Calculated properties

Q: What does rev-vdW-DF2 give for the band of the Hf-O stretch of OH bonded to Hf (mixed with the motion of the slab's own bonds; one mode per cell) at the reacting site before the step O-H* + HfBr4 → O-HfBr3* + HBr on hydroxylated (-111)-oriented monoclinic HfO<sub>2</sub> surface with 2.3 × 10¹⁴ terminal and 2.3 × 10¹⁴ bridging OH per cm² (simulation cell of 1.3 nm²)?
A: The average interatomic distance in the bonds that stretch is 2.050 Å.

Q: What does GGA-PBEsol give for the band of the antisymmetric Si-O stretch of O bonded to two Si (the higher in wavenumber of 2 such; one mode per cell) at the reacting site after the step O-H* + O-SiCl3* → (O)2SiCl2* + HCl (earlier: SiCl4 binds at O-H and loses Cl as HCl) on amorphous SiO<sub>2</sub> surface model (OH coverage = 4.1 nm⁻²) (simulation cell of 1.5 nm²) (remark: one small patch, and a learned potential made the glass; the product may have lower forms)?
A: The average interatomic distance in the bonds that stretch is 1.636 Å.